At the PBE+D3(BJ) level, Mo4S3Se5 [P3m1] shows a cell volume per atom of 19 Å3/atom.